[r2SCAN+D3(BJ)] La2GeBr2 (space group P-3m1): frequency of the lowest Γ-point optical mode (negative values denote imaginary frequencies) = 66.60 1/cm
[r2SCAN+D3(BJ)] AsBiTe₃ (space group R3m): ΔEf = -0.10 eV per atom
[rev-vdW-DF2] Au₂Ga₂In (space group P6₃/mmc), +3% strain applied along the [0001] axis: computed energy band gap = 0.00 eV
[r2SCAN] SnTi₃ (space group Pm3̄m), (001) in-plane biaxial strain of -1.6%: V/N = 17.8 Å^3/atom
[HSE06] BaCdSe₄Ti (space group P2₁/m), (100) in-plane biaxial strain of +1%: computed direct band gap = 2.546 eV
[r2SCAN] HgGeS (space group P3m1): median optical transition energy = 3.330 eV
[SevenNet-0 (machine-learned potential)] Bi₃LiO₈ (space group C2/m): V/N = 15.2 Å^3/atom
[PBEsol] Co₂LaMgSb₂ (space group P3̄m1) (remark: without LO-TO splitting): top zone-centre optical mode = 316 1/cm
[HSE06] Cs₂PbS₄Zn₂ (space group C2/m): computed direct band gap = 2.644 eV, direction-averaged hole mass mh (harmonic mean) = 1.102 m_e, median optical transition energy = 6.229 eV
[r2SCAN+rVV10] Ag₃Al₃Co₂ (space group P4/mmm), under 10 GPa pressure: electronic density of states near the Fermi level (within about 0.2 eV) = 0.340 states/eV per atom, degree of spin polarisation around EF = -12.29 %, largest single-site spin moment (m_max) = 1.072 Bohr magnetons
[r2SCAN] HfLuN₄Zr₂ (space group P2/m) (remark: without LO-TO splitting): top zone-centre optical mode = 558 1/cm
[DSH] ordered In₀.₂₅Al₀.₇₅P₀.₂₅Sb₀.₇₅ (space group Pmm2): computed energy band gap = 1.05 eV
[r2SCAN] ZnAl4As4Te (space group R3m): elastic Debye temperature θD = 355.8 K
[PBEsol] BaCuF₆Sn (space group C2): V/N = 18.0 Å^3/atom
[MS-PBEl] GaMg₄Sn₅ (space group P4/mmm), +3% strain applied along the [110] axis: V/N = 23.6 Å^3/atom
[MACE-MPA-0 (machine-learned potential)] MnFeCoNi (space group I-4m2), at 3 GPa: V/N = 11.2 Å^3/atom